Crystal  Space group  System  Functional  Average DOS within approximately ±0.2 eV of the Fermi level [states/eV per atom]  Average v_F [10⁵ m/s]  Electron spin polarization in an energy window around E_F [%]  Largest atomic spin magnetic moment [Bohr magnetons]
TiAgAu  No. 107  same cell size and shape as TiPtAu  WC  0.578  2.301  27.73  0.299